Q: What does harmonic transition-state theory on rev-vdW-DF2 give for Cl transfer to the surface (SiHCl$_{3}$* → SiHCl$_{2}$* + Cl*) on the Si-terminated (112) slab of tetragonal MoSi$_{2}$ with a preadsorbed Br layer of 6.5 atoms nm⁻² (1.24 nm² of surface per periodic cell) (remark: this method missed its lab check on clean surfaces' barriers; the surface itself rearranges; the layer rearranges into a higher form than its reference, and a lower one may exist; the layer has a lower arrangement that the search missed; the barrier may be too high, as the path starts above the reactants' lowest state; counts from the reactant's rearranged layer; the top may be too high, as its layer is in a higher form than the reactant's)?
A: The log₁₀(k_−1/s⁻¹), reverse step, per site with θ = 1 for each reacting adsorbate, T = 300 °C is -5.1.

Q: What does TASK give for near-interface O vacancy in Al$_{2}$O$_{3}$/Al$_{0.25}$Ga$_{0.75}$N(0001) (0.8 Å into amorphous Al$_{2}$O$_{3}$ from interface 1, Ga face (0001) of Al$_{0.25}$Ga$_{0.75}$N against Al$_{2}$O$_{3}$, site bonded to 2 Al + 1 Ga) (remark: one site in one model; a metastable level in HSE06; the same calculation in HSE06 missed its lab check)?
A: The E$_{t}$ − E$_{v}$ (+1/0), Al$_{0.25}$Ga$_{0.75}$N is 1.66 eV.

Q: What does r2SCAN+rVV10 give for chlorine occupying one selenium site in a single layer of 2H-WSe$_{2}$ in vacuum with both in-plane lattice constants reduced by 2% (remark: a lower bound, as the guest's own compounds aren't counted; not checked against measurements)?
A: The formation energy of the neutral defect under W-rich conditions, with μ_Cl referenced to Cl$_{2}$ gas is 0.25 eV and the formation energy of the neutral defect under Se-rich conditions, with μ_Cl referenced to Cl$_{2}$ gas is 1.04 eV.

Task: estimate the HSE06 on r2SCAN geometries result for a Ga atom (bonded to 5 O; 3.26 Å from the defect) at interstitial H (charge +1; as a hydroxyl; nearest metals Ga at 2.5 Å, Ga at 2.6 Å, Ga at 2.6 Å, Ga at 2.7 Å and Ga at 3.3 Å) in amorphous Ga-Zn oxide (Ga:Zn = 5:1) (remark: such values missed their lab check; a learned potential made the glass; includes a lasting rearrangement of the glass).
Answer: C_Q (e²qQ/h) of ⁷¹Ga -16.7 MHz

Q: What does r2SCAN+rVV10 give for the band of the skeletal bend at C bonded to two C and O (mixed with the Cu-O stretch of O bonded to C and Cu; the 4th highest in wavenumber of 4 such; one mode per cell) at the reacting site after the step Cu(acac)2 → Cu(acac)* + acac* on bare ruthenium (0001) substrate (cell covering 1.0 square nanometres) (remark: such values missed their lab check in r2SCAN+rVV10; the product may have lower forms)?
A: The harmonic vibrational frequency is 350 cm-1 and the harmonic frequency with H replaced by D is 326 cm-1.

Task: estimate the PW6B95-D3(BJ)//ωB97X-D3(BJ) result for the product complex of the gas-phase protolysis WOF3I + HI → WOF2I2 + HF (singlet) (remark: not checked against measurements).
Answer: H(298 K) − ΣH(free reactants, 298 K) -7.1 kJ mol⁻¹

Q: What does LAK on r2SCAN geometries give for a Zn atom (bonded to 5 O; 2.98 Å from the defect) at an O vacancy (charge +2; the missing O was bonded to 2 In, 1 Ga and 1 Zn; nearest metals In at 2.4 Å, In at 2.5 Å, Ga at 2.6 Å, Zn at 2.9 Å and Zn at 3.0 Å) in amorphous In-Ga-Zn-O (In:Ga:Zn = 3:2:1) (remark: such values missed their lab check; a learned potential made the glass)?
A: The ⁶⁷Zn NQCC (C_Q) is 30.8 MHz.

Task: estimate the r2SCAN+rVV10//rev-vdW-DF2 result for AlHCl* → AlCl* + H*, Al/Cu-terminated θ-CuAl$_{2}$(101) (remark: this method puts whole depositions too far uphill).
Answer: energy of reaction with all species adsorbed separately -0.32 eV

Q: What does PW6B95-D3(BJ)//ωB97X-D3(BJ) give for the gas-phase protolysis ScCp2Cl + CH3OH → Sc(CH3O)Cp2 + HCl (remark: the same calculation in ωB97M-V missed its lab check on transition metals' reaction enthalpies)?
A: The ΔH$_{r}$(T = 298 K) is 53.3 kJ mol⁻¹.

Task: estimate the HISS result for an Y vacancy in cubic Y$_{2}$O$_{3}$ (6-fold O-coordinated Y site, mean distance 2.28 Å, total magnetic moment 1 μB for q = -2 and 0 μB for q = -3) (remark: one charge is never the lowest (negative U); the host also self-traps holes; such values missed their lab check).
Answer: photon energy of vertical emission on hole capture at charge -3, if radiative 0.81 eV and Franck-Condon photoionization energy for hole release from charge -2 3.69 eV

Q: What does HSE06 (relaxed in HSE06) give for a single Cl-for-O substitution in an amorphous oxide with cation composition In:Ga:Zn = 1:3:2 (original O-site coordination: 1 Ga + 3 Zn at 1.82, 1.99, 2.00 and 2.02 Å, respectively) (remark: a learned potential made the glass; not checked against measurements; one site in one model)?
A: The Fermi level, counted upwards from the conduction band minimum, at which the ion takes two electrons and parts into a neutral O vacancy and a distant ion (charge +1) is -0.10 eV.

Q: What does r2SCAN molecular dynamics give for the recoil ejection of HfCl from the surface of rearranged form of bare monoclinic HfO2(001), then modified (added HCl: 5.7 per nm²) (15.44 eV kick of the HfCl group as a whole away from the surface along its normal, attached through 5 Hf-O and 1 Hf-Cl bonds, Hf 2.21 Å below the topmost atom, 1.06 nm² cell at 0 K, one trajectory, fragment = kicked atoms with any co-departing ligands, minus dropped ones) (remark: may be off, as the trajectory didn't conserve energy well)?
A: The perpendicular kinetic energy of the ejecting fragment, t = 162.95 fs is 0.84 eV, the perpendicular kinetic energy of the ejecting fragment, t = 220.01 fs is 1.04 eV, the perpendicular kinetic energy of the ejecting fragment, t = 279.72 fs is 0.72 eV and the perpendicular kinetic energy of the ejecting fragment, t = 339.57 fs is 0.59 eV.

Task: estimate the r2SCAN ΔSCF result for an In atom (with a share of the trapped electrons; neighbours O at 2.08, 2.14, 2.23 and 2.28 Å; nearest metal In at 2.76 Å; 2.11 Å from the defect) at an O vacancy with one H 3.6 Å away (charge -1; as H on metal; the missing O was bonded to 2 In and 1 Zn; the metals nearest to the vacant site are In at 1.6 Å, In at 2.1 Å, In at 2.2 Å, Zn at 2.6 Å and Zn at 3.1 Å) in amorphous In-Ga-Zn-O (In:Ga:Zn = 3:1:1) (remark: not checked against measurements; a learned potential made the glass; it may ionize in a larger cell; metals trap two of the electrons, and in HSE06 such forms are almost never as stable as charge +1; without the cell's charged background, about 0.2 eV higher per unit of positive charge).
Answer: In 3d BE shift vs. mean In BE of the defect-free film -0.40 eV

Task: estimate the DD-PBE0 result for the N-for-O substitution in amorphous Ga-Zn oxide with 1 Ga to every 1 Zn (averaged across sites) (remark: a learned potential made the glass; not checked against measurements, and a related check on crystals missed).
Answer: transition level ε(+1/−1) measured down from the CBM 1.96 eV and transition level ε(+1/−1) measured from the VBM 2.25 eV

Task: estimate the r²SCAN result for the recoil ejection of Ti from the surface of bare TiN(111), ending in Ti (Ti recoil perpendicular to and away from the surface, outermost site, 3 Ti–N surface bonds, cell area 0.93 nm², 0 K).
Answer: mean length of its Ti–N bonds with the surface prior to the kick 2.07 angstrom, initial Bader charge of the Ti recoil atom 1.00 e and mean Bader charge ⟨q_N⟩ of its bonding partners before the recoil -1.87 e

Task: estimate the B2GP-PLYP-D3(BJ)//ωB97X-D3(BJ) result for the gas-phase dissociative ionization e⁻ + MoO2(NH2)(iPr-amd) → MoO2(iPr-amd) + NH2⁺ + 2 e⁻ (iPr-amd: N,N'-diisopropylacetamidinato) (remark: not checked against measurements).
Answer: reaction threshold energy from thermochemistry at 0 K 14.02 eV

Q: What does rev-vdW-DF2 give for the band of the O-H stretch of OH bonded to two Al (mixed with the O-H stretch of weakly hydrogen-bonded OH bonded to two Al; one mode per cell) at the reacting site before the step O-H* + (O)2MoF4* → (O)3MoF3* + HF (earlier: MoF6 binds at O-H and loses F as HF, then the grafted group loses F as HF to another O-H) on OH-terminated α-Al$_{2}$O$_{3}$(0001) with 15.3 bridging OH nm⁻² (cell covering 1.4 square nanometres)?
A: The average length of the stretching bonds is 0.973 angstrom.

Task: estimate the r²SCAN result for bismuth at the Σ7 (321)[$\bar{1}$11] symmetric tilt grain boundary in body-centered cubic molybdenum (A = 0.93 nm² per solute) (remark: only its sign was checked against measurements).
Answer: ΔW$_{sep}$ per solute atom (Rice-Wang), solute at the most stable site of either fracture surface, negative for embrittlement -3.01 eV and W$_{sep}$(segregated) − W$_{sep}$(clean), solute at the lowest-energy site on either fracture surface -0.52 J m⁻²

Q: What does PW6B95-D3(BJ)//ωB97X-D3(BJ) give for the gas-phase ligand exchange GeH2(CH3)2 + Al(CH3)3 → GeH(CH3)3 + AlH(CH3)2 (remark: not checked against measurements)?
A: The activation enthalpy at 298 K relative to the separated reactants on the singlet surface is 84.9 kJ mol⁻¹.

Task: estimate the HSE06 ΔSCF on r2SCAN+rVV10 geometries result for an O atom (bonded to H and C, and to Ga of the surface; donating an H bond to O) of intact adsorbed hexafluoroacetylacetone (enol) on β-Ga$_{2}$O$_{3}$ (010) surface without adsorbates (θ = 0.73 nm⁻²) (remark: not checked against measurements; the surface is metastable, as it has a lower form; at best metastable, as a reacted form is lower; a bond of the surface opens).
Answer: core-electron binding-energy shift of O 1s relative to O bonded to H and C in Hhfac vapour -0.90 eV

Task: estimate the HSE result for P on Ge's site near the interface of pseudomorphic Si0.5Ge0.5 on Si(001) (3.5 Å from interface 1 on the Si$_{0.5}$Ge$_{0.5}$ side) (remark: one site in one model; shallow levels aren't counted).
Answer: sole stable charge state within the Si$_{0.5}$Ge$_{0.5}$ band gap 1 e

Task: estimate the r²SCAN result for an O vacancy with added N near the Al$_{2}$O$_{3}$/4H-SiC(0001) interface (a-Al$_{2}$O$_{3}$, 0.8 Å from interface 1 with the Si-terminated (0001) face of 4H-SiC) (remark: one site in one model; not checked against measurements).
Answer: nitrogen binding energy (positive when bound, relative to the free atom) for a charge-conserving reaction at q = +1 4.11 eV

Q: What does r2SCAN+rVV10 give for anatase TiO$_{2}$:In (2 In replacing Ti, 1 O vacancy, 24-formula-unit cell) (unstressed, most stable arrangement identified, Pm space group) (remark: not checked against measurements)?
A: The smallest of the lattice parameters a, b and c is 3.775 angstrom, the length of the intermediate cell axis is 3.780 angstrom, the length of the longest cell axis is 9.737 angstrom, the formula-unit volume is 34.73 Å3 and the maximum atomic displacement from ideal positions is 0.58 angstrom.

Task: estimate the r2SCAN ΔSCF on HSE06 geometries result for a Hf atom (bonded to 8 O at 2.04 to 2.34 Å; 3.2 Å from the defect's centre; 2.0 Å into the amorphous HfO2 from the interface) at interstitial O (charge 0; 3.4 Å into the amorphous HfO2 from the interface) in a stack of a-HfO$_{2}$-coated a-SiO$_{2}$ (remark: atoms' shifts narrowly missed their lab check; one small model of the interface; the frozen core made Hf's shifts 21% too large in test molecules).
Answer: Hf 4f core-level shift relative to the same atom in the defect-free structure -0.10 eV

Task: estimate the PBEsol ΔSCF on r2SCAN+rVV10 geometries result for a Co atom (in C11H10Co2O5; bonded to 4 C and Co, and to Ir of the surface) of the adsorbed product of the step CCTBA → CO* + C11H10Co2O5* (CCTBA dissociates at its Co-C bond) on bare Ir(111) (coverage 0.98 per nm²) (remark: its lab check passed, but had no case like this; its calibration, in a metal, may not carry over; the product may have lower forms; less sure for a transition metal in a compound).
Answer: Co 2p3/2 binding energy (referenced to the Fermi level, calibrated to one measured line) 778.68 eV

Q: What does GGA-PBEsol give for H at the Ir(111)/TaN(0001) coincidence interface with N-terminated WC-type TaN (interfacial solute density of one atom per 1.02 nm², 16:13 surface cells in coincidence at 13.9°, TaN side strained by 2.7% and 2.7%) (remark: the same calculation in r2SCAN missed its lab check; an idealized interface, with no sites tried inside the TaN; the fracture surfaces are metastable)?
A: The change in ideal work of separation per segregant atom, Rice-Wang thermodynamic model, segregant on the TaN fracture surface (negative if embrittling) is -0.84 eV.

Task: estimate the detailed balance with unit sticking on r2SCAN+rVV10//rev-vdW-DF2 result for the BH$_{3}$/Pt(111) adsorption system (remark: the same calculation in rev-vdW-DF2 missed its lab check on binding energies).
Answer: log10(k$_{d}$/s⁻¹) for desorption at 200 °C -13.8, log10(k$_{d}$/s⁻¹) for desorption at 300 °C -8.5 and log10(k$_{d}$/s⁻¹) for desorption at 400 °C -4.8

Q: What does PBEsol on HSE06 geometries give for N on O's site next to Zr on La's site in hexagonal La2O3 in P-3m1 (charge +1, spin 1/2, on the O site with 6 La at a mean 2.73 Å, about C1 symmetry, nucleus: La with 6 O at 2.35 to 2.72 Å and 1 N at 2.76 Å, 2.76 Å from the atom with the most spin) (remark: this charge is never the stable one; the isotropic part lacks core polarization)?
A: The isotropic HFCC for lanthanum-139 is -10.4 MHz and the anisotropic ¹³⁹La hyperfine coupling constant b (A∥ = a + 2b) is 2.04 MHz.

Task: estimate the r2SCAN+rVV10//rev-vdW-DF2 result for SiH2Cl adsorbed on Si-terminated CoSi2(111) precovered with 1.8 PF3 per nm² (1.12 nm² cell) (remark: the same calculation in rev-vdW-DF2 missed its lab check on clean surfaces).
Answer: formation energy referenced to gas-phase SiH$_{4}$, HCl and H$_{2}$ -1.89 eV and adsorption energy penalty vs. the clean surface (positive = weaker binding) 0.00 eV

Q: What does ωB97M-V/C-PCM//B3LYP-D4 give for the aqueous cleavage of the Si-N bond of Si(OPO(OH)2)(OH)2-NHSiH3 (a cluster model of nitride in phosphoric acid) by HF2⁻ with NH4⁺ (3 further explicit waters, etchant at 1 mol/L, its parts already together, associative path) (remark: this method missed its lab check; ωB97M-V's Si-N barriers are far below those from measured etch rates)?
A: The effective activation Gibbs energy at 25 °C (maximum rise above the lowest preceding minimum, reactants included) is 29.0 kJ mol⁻¹ and the log10 of the pseudo-first-order Eyring rate constant per bond in s⁻¹ at 25 °C and 1 mol/L preassociated etchant is 7.7.

Task: estimate the GGA-PBEsol result for the band of the Si-O stretch of O bonded to In and Si (one mode per cell) at the reacting site after the step O-SiMe3* + InMe3 → O-InMe2* + SiMe4 (earlier: SiMe3(NMe2) binds at O-H and loses NMe2 as HNMe2) on α-cristobalite SiO2(101) with 4.9 single silanols per nm² (1.6 nm² cell) (remark: such values missed their lab check in r2SCAN+rVV10; another conformer than in r2SCAN+rVV10; the product may have lower forms).
Answer: harmonic vibrational frequency 975 cm-1

Q: What does DD-PBE0 on HSE06 geometries give for a Si-for-Zr substitution neighboring a Ge-for-Zr substitution in m-ZrO$_{2}$ (charge +1, spin 1/2, about C1 symmetry, nucleus: Zr with 7 O at 2.04 to 2.29 Å, 2.19 Å from the atom with the most spin) (remark: the isotropic part is numerically unsure by about 3 MHz; the isotropic part lacks core polarization)?
A: The isotropic ⁹¹Zr HFCC is 5.55 MHz.